DFT (PBEsol) predicts that YScInN<sub>3</sub> in P3m1 has an electron band mass of 0.46 m₀.

DFT (PBEsol) gives NaSbSeTe in R3m an electron band mass of 0.15 m₀.

DFT-LDA predicts that Zn<sub>2</sub>SeTe in P3m1 (remark: doubtful: the gap is so narrow that the bands may be inverted) has an electron band mass of 0.06 m₀.

DFT-LDA gives ZrTiO4 in I41/a an electron band mass of 1.86 m₀.